DFT results

Q: What does r²SCAN+U give for the yttrium nickel fluoride YNiF6 in P-1, No. 2?
A: The ρ is 4.02 g/cm3.